Simulation summary

Task: estimate the r²SCAN+rVV10 result for Au1 Ba1 Sc1 Te3 (001) (space group P21/m, no. 11) (outermost layer Te, subsurface Te and Sc).
Answer: isotropic surface stress f (tensile positive) 1.0 N/m

Q: What does r²SCAN+rVV10 give for Nb2WSe2S4 (space group Cm)?
A: The monolayer thickness t (top to bottom atomic plane) is 3.26 Å, the layer strain upon isolation from the bulk is 0.0 %, the d_interlayer (bulk) is 6.22 Å and the closest interlayer contact distance is 3.55 Å.

Q: What does DD-RSH-CAM give for the As_{Ga} defect in wurtzite GaAs (space group P63mc, no. 186) (remark: further charges may be stable)?
A: The (2+/+) CTL above the VBM is 0.42 eV, the (2+/+) CTL below the CBM is 1.11 eV, the (+/0) CTL above the VBM is 0.78 eV and the (+/0) CTL below the CBM is 0.75 eV.

Task: estimate the r²SCAN with HSE06 band edges result for the S_{F} defect in PbCl2-type CaF2 (multiplicity 4, Wyckoff letter c, fractional position 0.48, 0.25, 0.84) (remark: further charges may be stable).
Answer: zero-phonon line for electron capture in charge state 0 5.37 eV, lattice reorganization energy λ (e⁻ capture, initial q = 0) 1.43 eV, average vibrational quantum for electron capture by a centre of charge 0 48 meV, lower bound on the Huang–Rhys factor S for electron capture in charge state 0 29.8, classical activation energy for non-radiative electron capture by a centre of charge 0 2.70 eV and emission peak energy for radiative electron capture in charge state 0 3.94 eV